Calculated properties

Crystal	Space group	Method	Result
V4O9	Pnma	r2SCAN+U	imaginary dielectric function ε_2 (interband only) at 0.5 eV 1.3; imaginary dielectric function ε_2 (interband only) at 0.75 eV 0.68; imaginary dielectric function ε_2 (interband only) at 1 eV 2.4; imaginary dielectric function ε_2 (interband only) at 1.25 eV 3.5; imaginary dielectric function ε_2 (interband only) at 1.5 eV 2.2; imaginary dielectric function ε_2 (interband only) at 2 eV 1.6
MgRhCuZn	F-43m	r2SCAN meta-GGA	imaginary dielectric function ε_2 (interband only) at 3 eV 8.1; imaginary dielectric function ε_2 (interband only) at 5 eV 5.3
cubic CuPd4Se8	F-43m, #216	r2SCAN meta-GGA	imaginary dielectric function ε_2 (interband only) at 0.5 eV 5.6; imaginary dielectric function ε_2 (interband only) at 0.75 eV 8.2; imaginary dielectric function ε_2 (interband only) at 1 eV 21; imaginary dielectric function ε_2 (interband only) at 1.25 eV 22; imaginary dielectric function ε_2 (interband only) at 1.5 eV 25; imaginary dielectric function ε_2 (interband only) at 2 eV 22
hexagonal ScAgIn	P-6m2, #187	r2SCAN meta-GGA	imaginary dielectric function ε_2 (interband only) at 0.5 eV 11; imaginary dielectric function ε_2 (interband only) at 0.75 eV 7.1; imaginary dielectric function ε_2 (interband only) at 1 eV 16; imaginary dielectric function ε_2 (interband only) at 1.25 eV 23; imaginary dielectric function ε_2 (interband only) at 1.5 eV 36; imaginary dielectric function ε_2 (interband only) at 2 eV 15
cubic Y2CoIr	Fm-3m, #225	r2SCAN meta-GGA	imaginary dielectric function ε_2 (interband only) at 3 eV 12; imaginary dielectric function ε_2 (interband only) at 5 eV 11
Ni2ZnB	C2/m	r2SCAN meta-GGA	imaginary dielectric function ε_2 (interband only) at 3 eV 11; imaginary dielectric function ε_2 (interband only) at 5 eV 8.8
orthorhombic Mg5In6Sn	Immm, #71	r2SCAN meta-GGA	imaginary dielectric function ε_2 (interband only) at 3 eV 6.1; imaginary dielectric function ε_2 (interband only) at 5 eV 1.2
monoclinic La4AsPSe2	P2/m, #10	r2SCAN+rVV10	imaginary dielectric function ε_2 (interband only) at 3 eV 4.9; imaginary dielectric function ε_2 (interband only) at 5 eV 7.9
tetragonal Ti3Rh4Au	P4/mmm, #123	r2SCAN meta-GGA	imaginary dielectric function ε_2 (interband only) at 3 eV 27; imaginary dielectric function ε_2 (interband only) at 5 eV 9.2
cubic VRhSb	F-43m, #216	r2SCAN meta-GGA	imaginary dielectric function ε_2 (interband only) at 3 eV 17; imaginary dielectric function ε_2 (interband only) at 5 eV 6.9
trigonal Ti3CNS	P-3m1, #164	r2SCAN meta-GGA	imaginary dielectric function ε_2 (interband only) at 0.5 eV 79; imaginary dielectric function ε_2 (interband only) at 0.75 eV 55; imaginary dielectric function ε_2 (interband only) at 1 eV 47; imaginary dielectric function ε_2 (interband only) at 1.25 eV 43; imaginary dielectric function ε_2 (interband only) at 1.5 eV 32; imaginary dielectric function ε_2 (interband only) at 2 eV 12
orthorhombic Sr2Rh2ZnGa	Ibam, #72	r2SCAN meta-GGA	imaginary dielectric function ε_2 (interband only) at 3 eV 8.5; imaginary dielectric function ε_2 (interband only) at 5 eV 2.8
B2 ScAg	-	r2SCAN meta-GGA	imaginary dielectric function ε_2 (interband only) at 0.5 eV 71; imaginary dielectric function ε_2 (interband only) at 0.75 eV 16; imaginary dielectric function ε_2 (interband only) at 1 eV 6.6; imaginary dielectric function ε_2 (interband only) at 1.25 eV 7.5; imaginary dielectric function ε_2 (interband only) at 1.5 eV 6.9; imaginary dielectric function ε_2 (interband only) at 2 eV 5.7
orthorhombic Cu3Sb2	Ibam, #72	r2SCAN meta-GGA	imaginary dielectric function ε_2 (interband only) at 0.5 eV 95; imaginary dielectric function ε_2 (interband only) at 0.75 eV 44; imaginary dielectric function ε_2 (interband only) at 1 eV 27; imaginary dielectric function ε_2 (interband only) at 1.25 eV 23; imaginary dielectric function ε_2 (interband only) at 1.5 eV 18; imaginary dielectric function ε_2 (interband only) at 2 eV 14
NpZn3P3	P63/mmc	r2SCAN meta-GGA	imaginary dielectric function ε_2 (interband only) at 3 eV 15; imaginary dielectric function ε_2 (interband only) at 5 eV 13
rhombohedral YSc2MgZn4	R-3m, #166	r2SCAN meta-GGA	imaginary dielectric function ε_2 (interband only) at 0.5 eV 83; imaginary dielectric function ε_2 (interband only) at 0.75 eV 32; imaginary dielectric function ε_2 (interband only) at 1 eV 21; imaginary dielectric function ε_2 (interband only) at 1.25 eV 21; imaginary dielectric function ε_2 (interband only) at 1.5 eV 17; imaginary dielectric function ε_2 (interband only) at 2 eV 18
tetragonal Ca2Pt3AlGe4	P-4m2, #115	r2SCAN meta-GGA	imaginary dielectric function ε_2 (interband only) at 3 eV 11; imaginary dielectric function ε_2 (interband only) at 5 eV 7.0
BaCa2PdO5	Immm	r2SCAN meta-GGA	imaginary dielectric function ε_2 (interband only) at 3 eV 2.4; imaginary dielectric function ε_2 (interband only) at 5 eV 5.8
SrRhAs2	Imm2	r2SCAN meta-GGA	imaginary dielectric function ε_2 (interband only) at 0.5 eV 12; imaginary dielectric function ε_2 (interband only) at 0.75 eV 11; imaginary dielectric function ε_2 (interband only) at 1 eV 18; imaginary dielectric function ε_2 (interband only) at 1.25 eV 14; imaginary dielectric function ε_2 (interband only) at 1.5 eV 12; imaginary dielectric function ε_2 (interband only) at 2 eV 12
orthorhombic TeSe2	Cmmm, #65	r2SCAN+rVV10	imaginary dielectric function ε_2 (interband only) at 0.5 eV 26; imaginary dielectric function ε_2 (interband only) at 0.75 eV 9.5; imaginary dielectric function ε_2 (interband only) at 1 eV 5.5; imaginary dielectric function ε_2 (interband only) at 1.25 eV 4.7; imaginary dielectric function ε_2 (interband only) at 1.5 eV 4.8; imaginary dielectric function ε_2 (interband only) at 2 eV 5.2
Ti2WZn	P4/mmm	r2SCAN meta-GGA	imaginary dielectric function ε_2 (interband only) at 3 eV 17; imaginary dielectric function ε_2 (interband only) at 5 eV 12
tetragonal V5Cr4Ni	P4/mmm, #123	r2SCAN meta-GGA	imaginary dielectric function ε_2 (interband only) at 0.5 eV 77; imaginary dielectric function ε_2 (interband only) at 0.75 eV 38; imaginary dielectric function ε_2 (interband only) at 1 eV 29; imaginary dielectric function ε_2 (interband only) at 1.25 eV 23; imaginary dielectric function ε_2 (interband only) at 1.5 eV 20; imaginary dielectric function ε_2 (interband only) at 2 eV 23
monoclinic La3Pd2Cu4	C2/m, #12	r2SCAN meta-GGA	imaginary dielectric function ε_2 (interband only) at 0.5 eV 43; imaginary dielectric function ε_2 (interband only) at 0.75 eV 42; imaginary dielectric function ε_2 (interband only) at 1 eV 38; imaginary dielectric function ε_2 (interband only) at 1.25 eV 29; imaginary dielectric function ε_2 (interband only) at 1.5 eV 18; imaginary dielectric function ε_2 (interband only) at 2 eV 9.2
rhombohedral YMg2Pd9	R-3m, #166	r2SCAN meta-GGA	imaginary dielectric function ε_2 (interband only) at 3 eV 11; imaginary dielectric function ε_2 (interband only) at 5 eV 5.4
TiNi15Sn4	P4/mmm	r2SCAN meta-GGA	imaginary dielectric function ε_2 (interband only) at 0.5 eV 49; imaginary dielectric function ε_2 (interband only) at 0.75 eV 69; imaginary dielectric function ε_2 (interband only) at 1 eV 74; imaginary dielectric function ε_2 (interband only) at 1.25 eV 68; imaginary dielectric function ε_2 (interband only) at 1.5 eV 44; imaginary dielectric function ε_2 (interband only) at 2 eV 22
orthorhombic Pt2Si3	Pnma, #62	r2SCAN meta-GGA	imaginary dielectric function ε_2 (interband only) at 0.5 eV 34; imaginary dielectric function ε_2 (interband only) at 0.75 eV 28; imaginary dielectric function ε_2 (interband only) at 1 eV 22; imaginary dielectric function ε_2 (interband only) at 1.25 eV 19; imaginary dielectric function ε_2 (interband only) at 1.5 eV 19; imaginary dielectric function ε_2 (interband only) at 2 eV 18
rhombohedral Ba2Pt6BSb	R-3m, #166	r2SCAN meta-GGA	imaginary dielectric function ε_2 (interband only) at 3 eV 9.2; imaginary dielectric function ε_2 (interband only) at 5 eV 5.4
monoclinic AgGa4Sn	C2/m, #12	r2SCAN meta-GGA	imaginary dielectric function ε_2 (interband only) at 0.5 eV 105; imaginary dielectric function ε_2 (interband only) at 0.75 eV 99; imaginary dielectric function ε_2 (interband only) at 1 eV 76; imaginary dielectric function ε_2 (interband only) at 1.25 eV 62; imaginary dielectric function ε_2 (interband only) at 1.5 eV 52; imaginary dielectric function ε_2 (interband only) at 2 eV 28
tetragonal Sr2Zn3GaSn4	P-4m2, #115	r2SCAN meta-GGA	imaginary dielectric function ε_2 (interband only) at 3 eV 22; imaginary dielectric function ε_2 (interband only) at 5 eV 4.8
monoclinic AgGa2Al6	C2/c, #15	r2SCAN meta-GGA	imaginary dielectric function ε_2 (interband only) at 3 eV 10; imaginary dielectric function ε_2 (interband only) at 5 eV 1.9
tetragonal Ca2Ag5Zn2Al	P4/mbm, #127	r2SCAN meta-GGA	imaginary dielectric function ε_2 (interband only) at 3 eV 4.0; imaginary dielectric function ε_2 (interband only) at 5 eV 4.0
CaYAu2In4	Amm2	r2SCAN meta-GGA	imaginary dielectric function ε_2 (interband only) at 0.5 eV 38; imaginary dielectric function ε_2 (interband only) at 0.75 eV 23; imaginary dielectric function ε_2 (interband only) at 1 eV 35; imaginary dielectric function ε_2 (interband only) at 1.25 eV 36; imaginary dielectric function ε_2 (interband only) at 1.5 eV 35; imaginary dielectric function ε_2 (interband only) at 2 eV 27